Simulation summary

Formula, Space group, System, Theory, Remark, Result
SiO2 on the polar faces of 4H-SiC, -, O atom (bonded to 1 C at 1.39 Å and 1 Si at 1.64 Å with an angle of 104°; bonded to the added C; 2.0 Å into the amorphous SiO2 from the interface at the C face (000-1) of 4H-SiC) at interstitial C (charge -1; spin moment 1 μB; 1.8 Å into the amorphous SiO2 from the interface at the C face (000-1) of 4H-SiC) in a stack, r2SCAN ΔSCF on HSE06 geometries, atoms' shifts narrowly missed their lab check; one small model of the interface; the mean of any spin-split line, core-level O 1s binding-energy shift (relative to the mean line inside the amorphous SiO2 without the defect) -1.14 eV
clean distorted cubic TaN(100) surface with an adsorbed Mg_6 cluster, -, "minimum-energy configuration found, non-reacted with the surface", RPBE, "the same calculation in r2SCAN+rVV10 missed its lab check; a larger cell may hold a lower, longer shape; a soft, vacancy-free slab, unlike the real crystal", binding energy per atom against isolated adatoms (positive if bound) 0.48 eV; energy to detach one atom as an isolated adatom 0.85 eV; energy per atom relative to the bulk metal 0.17 eV; binding energy per atom against free atoms (positive if bound) 1.16 eV; energy to split into adsorbed clusters of 4 and 2 atoms 0.89 eV; energy to split into adsorbed clusters of 3 and 3 atoms 0.64 eV
subsurface F interstitial at the Mo(321) stepped surface, -, "F in its lowest-energy position at depths up to 2.15 Å, 1.8 atoms nm⁻²", rev-vdW-DF2, this method missed its lab check on pure metals; a host atom moved far off its site, "absorption energy (F taken from gaseous HF minus ½ H2, negative if exothermic) 3.39 eV; energy relative to F on the surface 5.35 eV"
"InGaZnO₄ (amorphous, low density, 5.53 g/cm³)", -, "Zn atom (bonded to 4 O; 3.29 Å from the defect) at an O vacancy holding one H (charge +1; as H on metal; the missing O was bonded to 1 In and 2 Ga; nearest metals Ga at 1.8 Å, Ga at 1.8 Å, In at 2.2 Å, Zn at 3.4 Å and In at 3.4 Å)", HSE06 on r2SCAN geometries, such values missed their lab check; a learned potential made the glass, quadrupole coupling C_Q of ⁶⁷Zn 16.9 MHz
amorphous phase of In-Ga-Zn-O with 1:2:1 cation stoichiometry, -, "O atom (bonded to 4 Zn; 2.70 Å from the defect) at interstitial H (charge -1; as a hydroxyl; nearest metals Zn at 2.4 Å, Ga at 2.5 Å, Zn at 2.6 Å, Ga at 2.7 Å and Zn at 2.7 Å)", r²SCAN, "such values missed their lab check; a learned potential made the glass; it may ionize in a larger cell; metals trap two of the electrons, and in HSE06 such forms are almost never as stable as charge +1; the sign means little, as η is near 1", quadrupole coupling C_Q of ¹⁷O -1.65 MHz; field-gradient asymmetry η 0.97
In₂O₃ with an amorphous structure, -, "O atom (bonded to 4 In; 3.62 Å from the defect) at interstitial H (charge +1; as a hydroxyl; nearest metals In at 2.5 Å, In at 2.6 Å, In at 2.9 Å, In at 3.1 Å and In at 3.3 Å)", HSE06 on r2SCAN geometries, such values missed their lab check; a learned potential made the glass; the structure isn't a minimum in HSE06, quadrupole coupling C_Q of ¹⁷O -1.97 MHz
gaseous Ag(NH3), -, name: amminesilver, binary-encounter-Bethe (BEB) theory on Hartree-Fock orbitals with an ωB97M-V threshold, not checked against measurements; Hartree-Fock's electronic state may differ from DFT's, total electron-impact ionization cross section at 8 eV 1.03 Å²; total electron-impact ionization cross section at 10 eV 1.75 Å²; total electron-impact ionization cross section at 12 eV 2.27 Å²; total electron-impact ionization cross section at 15 eV 3.19 Å²; total electron-impact ionization cross section at 20 eV 4.78 Å²; total electron-impact ionization cross section at 30 eV 6.94 Å²
the reaction TiF3* → TiF2* + F* on N/Ti-terminated TiN(100), -, -, rev-vdW-DF2, -, Ti-F distance in the transition state (breaking bond) 3.37 Å; magnitude of the transition state's imaginary frequency (rigid slab) 113 cm-1; net Bader charge on the adsorbate in the transition state -0.87 e; zero-point correction to the forward barrier -0.01 eV
tetragonal hafnium(IV) silicate, No. 141, "Va_Si center, charge -2, spin 1, about C2 symmetry, nucleus: O with 1 Si at 1.62 Å and 2 Hf at 2.25 to 2.27 Å, 2.22 Å from the atom with the most spin, mean of 2 alike", DD-PBE0 on HSE06 geometries, this charge is never the stable one, isotropic ¹⁷O hyperfine coupling a -39.6 MHz; axial ¹⁷O hyperfine coupling b (A∥ = a + 2b) -6.69 MHz; quadrupole coupling eQVzz/h of ¹⁷O -3.89 MHz; net spin on the atom (in its Voronoi cell) 0.080 electrons
gas-phase dissociative ionization e⁻ + ZnEtCl → ZnEt + Cl⁺ + 2 e⁻, -, -, PBE0-D3(BJ)//ωB97X-D3(BJ), not checked against measurements, thermochemical threshold energy at 0 K 17.54 eV
elementary step NH₂NH* → NH₂* + NH* on HfN(100) with mixed Hf/N termination, -, -, r2SCAN+rVV10//rev-vdW-DF2, the same calculation in rev-vdW-DF2 missed its lab check; the program warned about an electronic state, activation barrier from the adsorbed reactant 0.71 eV
amorphous HfO2 with 6.7 OH per nm², -, "butylamine adsorbed, 1.19 nm² cell", transition-state theory on ωB97M-V//r2SCAN+rVV10, not checked against measurements; one patch of a glass that a learned potential made, Arrhenius activation energy of molecular desorption (250 °C) 1.45 eV; log10 of the rate constant of molecular desorption in s⁻¹ (150 °C) 1.0; log10 of the rate constant of molecular desorption in s⁻¹ (250 °C) 4.3; log10 of the rate constant of molecular desorption in s⁻¹ (350 °C) 6.5; log10 of the rate constant of molecular desorption in s⁻¹ (450 °C) 8.1